DFT results

formula & symmetry & case & method & magnetic moment per atom [μ_B/atom] \\
\hline
YMnFeSi₂(100) surface & I-4m2 & 3.8 Å thick film & LDA & 0.82 \\